At the r2SCAN+rVV10 on rev-vdW-DF2 geometries level, an ordered monolayer of the thiol C12H26S (R-SH → RS* + ½ H2, R = dodecyl) on Cu(100) (clean surface) (areal density 4.51 nm⁻², 2-molecule supercell) (remark: not checked against measurements; without the metal adatoms that real thiolates bind) shows a reaction energy per molecule (from the uncoated surface and the gas, negative if favourable) of -2.66 eV.
At the optB88-vdW on rev-vdW-DF2 geometries level, an ordered monolayer of the phosphonic acid C10H6F17O3P (R-PO(OH)2 → RPO3H* + H*, R = 1H,1H,2H,2H-perfluorodecyl, H* on a surface anion) on pristine m-HfO2(-111) (areal density 2.29 nm⁻², 1-molecule supercell) (remark: not checked against measurements; protons moved, so the layer isn't quite the equation's product) shows a reaction energy per molecule (from the uncoated surface and the gas, negative if favourable) of -4.80 eV.
At the r2SCAN+rVV10 on rev-vdW-DF2 geometries level, an ordered monolayer of the phosphonic acid C12H11O3P (R-PO(OH)2 → RPO3H* + H*, R = biphenyl-4-yl, H* on a surface anion) on pristine m-WO3(001) (areal density 1.84 nm⁻², 1-molecule supercell) (remark: not checked against measurements; protons moved, so the layer isn't quite the equation's product) shows a reaction energy per molecule (from the uncoated surface and the gas, negative if favourable) of -2.60 eV.
At the optB88-vdW on rev-vdW-DF2 geometries level, an ordered monolayer of the thiol C12H23F3S (R-SH → RS* + H*, R = 12,12,12-trifluorododecyl, H* on a surface anion) on bare α-Al2O3(0001) slab (areal density 2.56 nm⁻², 1-molecule supercell) (remark: not checked against measurements) shows a reaction energy per molecule (from the uncoated surface and the gas, negative if favourable) of -2.83 eV.
At the optB88-vdW on rev-vdW-DF2 geometries level, an ordered monolayer of the phosphonic acid C8H19O3P (R-PO(OH)2 → RPO3* + H2, R = octyl) on Ru(0001) (clean surface) (areal density 3.97 nm⁻², 1-molecule supercell) (remark: not checked against measurements) shows a reaction energy per molecule (from the uncoated surface and the gas, negative if favourable) of -2.88 eV.
According to r2SCAN+rVV10 on rev-vdW-DF2 geometries, an ordered monolayer of the phosphonic acid C2H7O3P (R-PO(OH)2 → RPO3H* + ½ H2, R = ethyl) on bare W(110) (3.54 molecules per nm², 1 per cell) (remark: not checked against measurements) has a reaction energy per molecule (from the uncoated surface and the gas, negative if favourable) of -3.03 eV and a work function of the uncoated surface of 5.01 eV.
According to rev-vdW-DF2, an ordered monolayer of the phosphonic acid C8H19O3P (R-PO(OH)2 → RPO3H* + H*, R = octyl, H* on a surface anion) on adsorbate-free anatase TiO2(101) (areal density 5.17 nm⁻², 2-molecule supercell) (remark: not checked against measurements; protons moved, so the layer isn't quite the equation's product) has a reaction energy per molecule (from the uncoated surface and the gas, negative if favourable) of -2.46 eV and a reaction energy per area (from the uncoated surface and the gas, negative if favourable) of -12.7 eV/nm².
At the BEEF-vdW on rev-vdW-DF2 geometries level, an ordered monolayer of the thiol C2H6S (R-SH → RS* + ½ H2, R = ethyl) on bare Mo(110) (3.58 molecules per nm², 1 per cell) (remark: not checked against measurements) shows a reaction energy per molecule (from the uncoated surface and the gas, negative if favourable) of -2.29 eV and a work function of the uncoated surface of 4.79 eV.
According to rev-vdW-DF2, an ordered monolayer of the thiol C6H6S (R-SH → RS* + ½ H2, R = phenyl) on Pt(111) (clean surface) (areal density 5 nm⁻², 2-molecule supercell) (remark: not checked against measurements) has a reaction energy per molecule (from the uncoated surface and the gas, negative if favourable) of -1.52 eV, a reaction energy per area (from the uncoated surface and the gas, negative if favourable) of -7.6 eV/nm² and a work function of the uncoated surface of 5.96 eV.
According to rev-vdW-DF2, an ordered monolayer of the phosphonic acid C12H27O3P (R-PO(OH)2 → RPO3* + H2, R = dodecyl) on clean (100) facet of TiN (areal density 4.48 nm⁻², 2-molecule supercell) (remark: not checked against measurements) has a reaction energy per molecule (from the uncoated surface and the gas, negative if favourable) of -3.44 eV, a reaction energy per area (from the uncoated surface and the gas, negative if favourable) of -15.4 eV/nm² and a work function of the uncoated surface of 3.19 eV.
At the rev-vdW-DF2 level, an ordered monolayer of the thiol C2H6S (R-SH → RS* + ½ H2, R = ethyl) on Ta(110) (clean surface) (areal density 5.21 nm⁻², 2-molecule supercell) (remark: not checked against measurements) shows a reaction energy per molecule (from the uncoated surface and the gas, negative if favourable) of -2.74 eV, a reaction energy per area (from the uncoated surface and the gas, negative if favourable) of -14.3 eV/nm² and a work function of the uncoated surface of 5.01 eV.
At the r2SCAN+rVV10 on rev-vdW-DF2 geometries level, an ordered monolayer of the silanetriol C8H20O3Si (O-H* + R-Si(OH)3 → O-Si(OH)2R* + H2O, R = octyl) on α-quartz SiO2(0001) with 9.7 geminal silanols per nm² (3.25 molecules per nm², 2 per cell) (remark: not checked against measurements; the silanes aren't cross-linked) shows a reaction energy per molecule (from the uncoated surface and the gas, negative if favourable) of -1.02 eV.